Calculated properties

## Cd6ZnS7 [I-4m2, tetragonal], -3% (110) biaxial strain, out-of-plane dimension fixed
LDA results
reciprocal of the direction-averaged inverse hole effective mass: 0.278 mₑ
average in-plane stress (σ_xx + σ_yy)/2 (tensile > 0): -5.119 GPa